Simulation summary

| formula | symmetry | case | method | remark | result |
|---|---|---|---|---|---|
| In2NAs | R3m | (0001) plane strained biaxially by -3%, remaining dimensions unchanged | r²SCAN | without LO-TO splitting | maximum zone-center phonon frequency (no LO-TO splitting) 508 cm^-1 |
| Mo6O | P-31m | at the lattice parameters of Ti6O | WC | - | average DOS within approximately ±0.2 eV of the Fermi level 0.930 states/eV per atom |
| SnSi4C5 | P3m1 | under uniaxial strain of -3% in the [1-100] direction | GLLB-SC | - | calculated direct band gap 2.766 eV |
| GeSiC2 | Pmm2 | - | revPBE | doubtful: it includes the strain energy of another functional's geometry | heat of formation 0.67 eV per atom |
| AuCrO2 | C2/m | - | LDA | - | highest spin magnetic moment among all atomic sites 2.612 μ_B |
| AlP | - | sheet | LDA | - | calculated direct band gap 2.577 eV |
| NaLiTaNbO6 | R3 | - | GGA-PBEsol | - | unit cell dimension a 5.326 Å; c-axis length 13.74 Å; theoretical density 5.900 g/cm^3; average nearest-neighbor distance ⟨dNN⟩ 1.968 Å |
| ZrSSe | P-3m1 | - | rev-vdW-DF2 | - | V/N 23.8 Å3/atom |